DFT results

formula & space group & theory & density of states within about 0.4 eV of the Fermi level [states/eV per atom] & shear modulus (Hill average) [GPa] & Young's modulus (Hill average) [GPa] & Poisson's ratio (Hill average) & longitudinal speed of sound in a polycrystal [km/s] & transverse speed of sound in a polycrystal [km/s] \\
\hline
Cu2CdGeSe2Te2 & Fmm2 & DFT-PBEsol & 0.146 & 22.20 & 59.19 & 0.333 & 3.852 & 1.928 \\